Compound, Space group, System, Method, Film's refractive index n at 207 nm, Film's extinction coefficient k at 207 nm
W2CrLi2O8, P-1, "gap: HSE06, wavelength: 207, period: 107, width: 32, height: 161", "r2SCAN+U with the gap of HSE06, with independent particles", 2.21, 1.27